Formula; System; Theory; Remark; Result
N on O's site near the interface of amorphous SiO2 on amorphous InGaZnO4; 5.5 Å into the amorphous SiO2 from interface 1, at a site bonded to 2 Si; HISS; "one site in one model; shallow levels aren't counted; includes a wider rearrangement of the stack; a more oxidized form may be more stable; a charge that is stable in HSE06 wasn't tried in r2SCAN"; "stable charge state at the a-InGaZnO4 VBM 5 e; stable charge state at the CBM of amorphous InGaZnO4 -1 e"
an O vacancy with added N near the interface of amorphous Al2O3 on amorphous InGaZnO4; 0.2 Å into the amorphous InGaZnO4 from interface 1; HISS; "one site in one model; shallow levels aren't counted; the defect moves or rebonds away from this site; includes a wider rearrangement of the stack; a more oxidized form may be more stable; its depth differs with its charge"; stable charge state at the a-InGaZnO4 VBM 5 e
a Ga vacancy near the interface of amorphous HfO2 on amorphous InGaZnO4; 1.0 Å into the amorphous InGaZnO4 from interface 1; TASK; "one site in one model; shallow levels aren't counted; the defect moves or rebonds away from this site; includes a wider rearrangement of the stack; a broken-symmetry spin state"; "stable charge state at the a-InGaZnO4 VBM 4 e; stable charge state at the CBM of amorphous InGaZnO4 -3 e"